Calculated properties

| crystal | space group | method | bulk elastic modulus [GPa] |
|---|---|---|---|
| ScZrCSe | No. 186 | DFT-r2SCAN | 141 |
| Mn₂Rh₂O₇ | No. 227 | r2SCAN+U | 167 |
| Ti₂CoIr₂CuGa₂ | No. 115 | DFT-r2SCAN | 202 |
| Sc₁₂Cu₆Ag | No. 204 | DFT-r2SCAN | 76 |
| CaSc₂Ag₃ | No. 123 | DFT-r2SCAN | 67 |
| NbS₃ | No. 14 | r2SCAN+rVV10 | 47 |
| HfNb₂Fe | No. 63 | DFT-r2SCAN | 153 |
| FeNi₅ | No. 38 | DFT-r2SCAN | 213 |
| LaO | No. 217 | r2SCAN+rVV10 | 78 |
| CaMnGeO4 | Pnma | r2SCAN+U | 104 |
| Ca3Ni6SiB2 | R-3m | DFT-r2SCAN | 116 |
| PbFe₃(P₂O₇)₂ | No. 14 | r2SCAN+U | 97 |
| BaTi₄Se₈ | No. 166 | r2SCAN+rVV10 | 36 |
| C10H20O2 | P21 | r2SCAN+rVV10 | 12 |
| PaCl₅ | No. 15 | r2SCAN+rVV10 | 13 |
| V2Cu3Ga8 | I-43d | DFT-r2SCAN | 110 |